a-HfO2/a-Al2O3 stack, O vacancy with added F (charge +1; 0.1 Å into the amorphous Al2O3 from the interface; nearest its centre are F at 0.0 Å, Al at 1.9 Å and Hf at 2.1 Å) in a stack / PBEsol on HSE06 geometries (remark: atoms' shifts narrowly missed their lab check; one small model of the interface; includes a wider rearrangement of the stack; atoms move off their sites) / defect-induced Al 2p core-level binding-energy shift without final-state effects, for an individual atom 1.9 Å from the defect centre: 0.19 eV / defect-induced Hf 4f core-level binding-energy shift without final-state effects, for an individual atom 2.1 Å from the defect centre: 0.33 eV / initial-state O 1s BE shift due to the defect for the atom with the lower of 2 distinct values 2.5 Å from its center: 0.12 eV / defect-induced O 1s core-level binding energy shift (initial-state approximation, single atom at 2.5 Å from the defect centre, higher-valued of 2 groups there): 0.25 eV / defect-induced O 1s core-level binding-energy shift without final-state effects, for an individual atom 2.6 Å from the defect centre: 0.04 eV / defect-induced initial-state O 1s binding-energy shift averaged over 2 atoms 2.7 Å from the defect center: 0.13 eV